Computed values

* AuBaScTe<sub>3</sub> (110) in Cmcm, 12.5 Å thick: HSE06 (remark: doubtful: the cells may differ in a second way, such as a distortion that only some of them made, so their differences needn't come from the stated change) calculated smallest direct gap 1.640 eV
* Na<sub>2</sub>PtTe<sub>2</sub> in Cmc2<sub>1</sub>, P<sub>Te</sub> (5-fold site), 1 of 12 replaced: r2SCAN substitution energy 1.1 eV
* Ag2CuAu3I8 in C2: PBEsol energy of formation -0.2 eV per atom
* MgAg8Sn2 in C2/m, (001) surface, 12.7 Å film: r2SCAN surface energy 0.8 J/m²
* AgAlSc<sub>4</sub>Zn<sub>2</sub> in R-3m, V<sub>Al</sub> (q = 0), simulation box of 32 atoms: HSE06 density of states within about 0.4 eV of the Fermi level 0.567 states/eV per atom
* Ga3BP4 in P-4m2: r2SCAN lattice constant a 3.670 Å, lattice constant c 10.65 Å
* RbSe<sub>8</sub>Ti<sub>5</sub> in C2/m, V<sub>Se</sub> (q = 0) (site 1 of 4), 28-atom supercell, referenced to the pure elements: LDA (remark: doubtful: it includes the strain energy of another functional's geometry) defect formation energy 3.7 eV
* Ge<sub>5</sub>S<sub>2</sub>Se<sub>2</sub>Te in R3m: PBEsol (remark: doubtful: the gap is so narrow that the bands may be inverted) hole mass (harmonic mean over directions) 0.382 m_e
* 2H-WS2 in P63/mmc, Mn substituting for W, 1 in 8: rVV10 net spin moment of the cell 1 μB, largest spin moment on one atom 1.139 μB
* Pb4S2SeTe in P-1, neutral Li interstitial, 32-atom cell, from the pure elements: r2SCAN defect formation energy -0.3 eV
* Ca<sub>5</sub>Ge<sub>3</sub>O<sub>11</sub> in P-1, Bi<sub>Ge</sub> (site 3 of 3), 1 of 6 replaced: PBEsol calculated widest gap near the Fermi level 2.091 eV, calculated gap between filled and empty levels 0.415 eV
* ordered Ba<sub>0.75</sub>Sr<sub>0.25</sub>O in Amm2: evGW0@r²SCAN calculated band gap 3.0 eV